Simulation summary

formula; space group; system; functional; remark; result
MgOsB2; No. 62; (112) slab; DFT (r2SCAN); -; surface energy 2.0 J/m²
Ni3Pt6InSn2Sb6; No. 63; -; DFT (r2SCAN); -; bulk modulus 60 GPa
Ca3AlAs3; No. 62; -; DFT (r2SCAN); -; net magnetic moment 0.0 μB per atom
Hf2Ta4Rh5Ir2Sb7; No. 1; (100) slab; DFT (r2SCAN); may be polar; surface energy 1.8 J/m²